First-principles data

| compound | symmetry | system | functional | calculated largest Eg near the Fermi energy [eV] | calculated energy gap between occupied and unoccupied states [eV] | total spin moment per cell [μB] | highest spin magnetic moment among all atomic sites [μB] |
|---|---|---|---|---|---|---|---|
| CaSbO4 | P-1 | F substituting for O (site 2 of 4), 1 in 16 | HSE06 | 1.592 | 1.357 | 1 | 0.179 |